DFT results

With RPBE ΔSCF on r2SCAN+rVV10 geometries, we obtain for a surface Ru atom (bonded to 6 Al and 4 Ru, and to N of the adsorbate; 0.3 Å above the adsorbate-free surface's top heavy atom) beside intact adsorbed NO on bare (110) face of RuAl (at a coverage of 1.00/nm²) (remark: its lab check passed, but had no case like this; at best metastable, as a reacted form is lower) a Ru 3d5/2 BE shift from the substrate signal of 1.17 eV.